We ran rev-vdW-DF2 on SiH3N(CH3)2/N(CH3)2-covered δ-Ni2Si(100) (b < a < c, Ni-terminated, 3.8 N(CH3)2/nm²) (lateral cell area: 1.05 nm²) (remark: this method missed its lab check on clean surfaces; the surface itself rearranges; the layer rearranges into a higher form than its reference, and a lower one may exist) and found that its energy of adsorption (negative = exothermic) is -1.34 eV.

We ran optB88-vdW//rev-vdW-DF2 on chd adsorbed on Rh(111) precovered with 1.3 hfac per nm² (1.57 nm² cell, chd: 1,3-cyclohexadiene, hfac: hexafluoroacetylacetonate) (remark: the same calculation in rev-vdW-DF2 missed its lab check on clean surfaces; the clean surface's cell may differ in width) and found that its shift in adsorption energy vs. the clean surface (positive if weaker) is -0.30 eV.

When one impact of a neutral 5 eV F atom on bare TiN(100) (incident along the normal, aimed at a point 0.1 Å from the highest Ti atom, on a line that passes 0.10 Å from Ti 0.2 Å below the top and 0.10 Å from N 2.2 Å below the top, slab at 0 K, depths below the host's highest atom, negative above it) is calculated with r2SCAN molecular dynamics (remark: the total energy wasn't well conserved; one trajectory, not a mean), the lattice kinetic energy of the slab at time 1 fs is 0.00 eV, the lattice kinetic energy of the slab at time 7.9 fs is 0.10 eV, the lattice kinetic energy of the slab at time 14.3 fs is 0.32 eV, the lattice kinetic energy of the slab at time 20.6 fs is 0.88 eV, the lattice kinetic energy of the slab at time 25.7 fs is 4.87 eV and the lattice kinetic energy of the slab at time 35.4 fs is 2.38 eV.

When an interstitial Br atom in ruthenium silicide (RuSi) (space group Pm-3m) (minimum-energy position, for HBr decomposing to dissolved Br and free H2) is calculated with PBEsol on rescaled r2SCAN geometries (remark: not checked against measurements; the small cell strains the interstitial, raising its energy), the solution energy without ZPE correction is 10.81 eV and the dissolution energy with r2SCAN zero-point correction is 10.83 eV.

When the reaction Cu* + Cl* + 2 NH3(g) → Cu vacancy + CuCl(NH3)2(g) at a top Cu atom (originally bonded to 3 Cl) on CuCl(110) (1.60 nm² cell) is calculated with ωB97M-V//r2SCAN+rVV10 (remark: not checked against measurements; the whole slab distorted, so it may not be the real surface), the energy of the overall reaction per atom removed is 0.69 eV.

When a defect pair of the La vacancy and F substituting for O in rhombohedral perovskite LaAlO3 (lowest-energy configuration for each charge state) is calculated with HSEsol (remark: rough, as the host's stress is far from linear; not checked against measurements), the pressure dependence of the (-1/-2) level above E_V, d(E_T − E_V)/dP is 0 meV/GPa and the pressure dependence of the (-1/-2) level depth below E_C, d(E_C − E_T)/dP is -11 meV/GPa.

When a defect pair of an interstitial Li atom and N substituting for O in monoclinic Ga2O3 (charge +1, spin 1/2, on the O site with 3 Ga at a mean 1.87 Å, about C1 symmetry, nucleus: Li with 4 O at 1.74 to 2.22 Å and 2 Ga at 2.30 to 2.36 Å, part of the defect, 4.63 Å from the atom with the most spin) is calculated with PBEsol on HSE06 geometries, the contact hyperfine coupling to the lithium-7 nucleus is 0.33 MHz, the ⁷Li dipolar hyperfine coupling T (A∥ = a_iso + 2T) is 0.33 MHz, the ⁷Li quadrupole coupling constant (QCC) is -0.40 MHz and the net unpaired spin inside the atomic Voronoi polyhedron is 0.001 electrons.

We ran HSE06 on r2SCAN+rVV10 geometries on an antiparallel bilayer of CdI2-type ZnI2 in AbC AcB stacking (sites lettered from the bottom, anions in capitals) (remark: not checked against measurements) and found that its valence band edge relative to the vacuum level above the top surface (at 0.22 of the distance from Γ to M) is -6.653 eV, its contribution of layer 1 from the bottom to the valence band maximum is 54 %, its contribution of layer 2 from the bottom to the valence band maximum is 46 %, its conduction band minimum at M relative to the top vacuum level is -3.786 eV, its layer-resolved CBM weight (layer 1, numbered bottom to top) is 42 % and its layer-resolved CBM weight (layer 2, numbered bottom to top) is 58 %.

We ran r2SCAN+rVV10 on an isolated W atom adsorbed on Mo(110) covered by two pseudomorphic Pd overlayers (remark: a lower site may have been missed; the adatom is metastable, as it's lower once it enters or rearranges the surface; the adatom is partly embedded, or the surface buckles under it; the added element's arrangement is assumed) and found that its energy change upon incorporation by exchange with a surface atom is -1.225 eV.

We ran DFT (PBEsol) on the band of the antisymmetric N-H stretch of weakly hydrogen-bonded NH2 bonded to Hf and Si (the lower in wavenumber of 2 such; one mode per cell) at the reacting site after the step N-HfCl2(NH2)* + NH3 → N-HfCl(NH2)2* + HCl (earlier: HfCl4 binds at N-H and loses Cl as HCl, then NH3 replaces the grafted group's Cl with NH2, releasing HCl) on β-Si3N4(0001) (NH2: 6.0 nm⁻², NH: 6.0 nm⁻²) (A_cell = 1.5 nm²) (remark: such values missed their lab check in r2SCAN+rVV10; the product may have lower forms) and found that its harmonic frequency is 3403 cm-1.

We ran TASK on r2SCAN geometries on InAlP2 (P-4m2) doped with cadmium to 3.4×10²⁰ cm⁻³ (3.12% of the indium sites) (ordered-alloy model without spin-orbit coupling, periodic arrangement of neutral dopant atoms, undoped bulk r2SCAN cell dimensions) (remark: the same calculation in HSE06 missed its lab check) and found that its Drude effective mass for an equal density of holes in the rigid bands of the undoped host is 0.580 m₀ and its unscreened plasma energy E_p for an equal density of holes in the frozen band structure of the undoped crystal is 0.899 eV.

We ran ωB97M-V//ωB97X-D3(BJ) on the protolysis of Rh(MeCp)(C6H8) with PH3 in the gas phase, yielding Rh(PH2)(C6H8) + MeCpH (MeCpH: 1-methylcyclopentadiene, chd: 1,3-cyclohexadiene) and found that its Eckart tunneling correction factor for the highest transition state at 100 °C is 1, its Eckart tunneling correction factor for the highest transition state at 200 °C is 1, its Eckart tunneling correction factor for the highest transition state at 300 °C is 1 and its Eckart tunneling correction factor for the highest transition state at 400 °C is 1.